Formula; Space group; Case; expt.; Theory; Remark; Result
orthorhombic Ti2Hf2CN3; Cmmm, orthorhombic; -; -; r²SCAN+SOC; -; volume per atom 10.9 Å3/atom
monoclinic Pd2P4SO11; P2, monoclinic; -; -; DFT (PBEsol); doubtful: the cell and its end members may not have kept one structure; PdP2O6–PdP2S6 mixing energy (Pmna endmembers as reference) 49.17 meV atom⁻¹
monoclinic Pd4HfLu3; Cm, monoclinic; -; -; DFT (r2SCAN); -; lowest optical-branch frequency at the BZ center (negative for an imaginary mode) 30.12 cm^-1
Y2TeS; R-3m; -; -; r²SCAN+rVV10+SOC; -; volume per atom 24.8 Å3/atom
trigonal TiW2SiC4; P3m1, trigonal; biaxially strained by +1% in the (0001) plane; -; DFT-LDA; -; electronic density of states near the Fermi level (within about 0.2 eV) 0.485 states/eV per atom
tetragonal ordered Ga0.2In0.8N; I4/m, tetragonal; -; -; SevenNet-l3i5 (machine-learned potential); without LO-TO splitting; highest Γ-point phonon frequency 509 cm^-1
LaY2Fe3Si6; C2/m; -; -; DFT (PBEsol); -; "longitudinal sound velocity vl (polycrystalline) 6.220 km s⁻¹; speed of sound (shear waves, polycrystal) 3.288 km s⁻¹; Debye temperature derived from elastic moduli 429.6 K"
tetragonal CuRu2Ti3; P4/mmm, tetragonal; -; -; OFR2; -; electronic density of states near the Fermi level (within about 0.2 eV) 0.706 states/eV per atom
monoclinic ordered K0.5Na0.5GeH3; Pm, monoclinic; -; -; RS-DDH; -; calculated band gap 3.76 eV
Al4NP2As; R3m; -; -; DFT (PBEsol); -; lowest optical-branch frequency at the BZ center (negative for an imaginary mode) 66.36 cm^-1
trigonal BeSrPH; P3m1, trigonal; -; -; DFT (r2SCAN); -; E_form -0.87 eV per atom
monoclinic AsSAt; P21/m, monoclinic; -; -; DFT-LDA; doubtful; harmonic mean of the directional hole effective masses 0.515 m0
InAlP2; P3m1; -; -; DFT (r2SCAN); -; volume per atom 23.0 Å3/atom
rhombohedral Sc2S3; R-3c, rhombohedral; biaxially strained by +1.6% in the (11-20) plane; unstrained Sc2S3 (Fddd): band gap 2.8 eV; DFT (PBEsol); -; calculated minimum direct band gap 1.542 eV
MgZn2S2Se; P3m1; -; -; DFT (r2SCAN); -; calculated minimum direct band gap 2.273 eV
tetragonal SnSrNa2Te4; I-42m, tetragonal; -; -; hybrid DFT (HSE06); -; volume per atom 32.5 Å3/atom
tetragonal Ag4Nb; I4/m, tetragonal; biaxially strained by -3% in the (001) plane; -; DFT (r2SCAN); -; "unit cell dimension a 6.222 Å; unit-cell parameter c 4.366 Å; calculated density 10.30 g/cm^3; average nearest-neighbor distance 2.773 Å; distance from niobium to the closest atom in its first coordination shell 2.791 Å; longest Nb–neighbour distance in the first coordination sphere 2.932 Å"
tetragonal ordered MgTe0.5S0.5; P-4m2, tetragonal; -; -; DFT (r2SCAN); -; "highest Gamma-point phonon wavenumber of the calculated cell 321.4 cm^-1; MgTe–MgS mixing energy (F-43m endmembers as reference) 54.12 meV atom⁻¹"
zinc-blende GaSb; F-43m, cubic; -; band gap 0.7 eV (ZnS type, 298 K); DFT (r2SCAN); -; calculated band gap 0.41 eV
orthorhombic GaCsH2; Cmcm, orthorhombic; -; -; RS-DDH; -; calculated band gap 1.72 eV
Ba2CuIn; Fm-3m; -; -; hybrid DFT (HSE06); without LO-TO splitting; highest Γ-point phonon frequency 91 cm^-1
Heusler SnPd2Ti; Fm-3m, cubic; -; -; BEEF-vdW; -; volume per atom 17.2 Å3/atom
tetragonal GaInMg5; P4/mmm, tetragonal; -; -; r²SCAN+D3(BJ); doubtful: the k-mesh, or the interpolation on it, may be too coarse; electronic density of states near the Fermi level (within about 0.2 eV) 0.285 states/eV per atom
hexagonal TlY2CsSe4; P-6m2, hexagonal; -; -; DFT (PBEsol); -; volume per atom 29.4 Å3/atom